Task: estimate the rev-vdW-DF2 result for Si2Cl6(ads) on CoSi2(111) (Si-term., 5.4 CH2CHCH2/nm² preadsorbed) (1.12 nm² cell) (remark: the surface itself rearranges).
Answer: longest Cl-Si bond length in the adsorbate 2.06 angstrom and d(Si–Si) in the adsorbate 2.35 angstrom